Calculated properties

formula; symmetry; functional; E_f [eV per atom]
MgPt2Sn2; P-3m1, No. 164; r2SCAN+rVV10; -0.6
AgAlSiSe4; I-4, No. 82; r2SCAN+rVV10; -0.6
Ca3ZnAl; Cmcm, No. 63; vdW-DF-cx; -0.2
Sc2ZnN; Cmcm, No. 63; r²SCAN; -1.2